Simulation summary

H_i in low-density a-InGaZnO4 (ρ = 4.75 g/cm³), site average by HISS (remark: a learned potential made the glass; not checked against measurements; some of its traps are shallow in r2SCAN, and may ionise in a larger cell) => energy difference at charge -1 (hydroxyl next to two trapped electrons minus hydride) -0.38 eV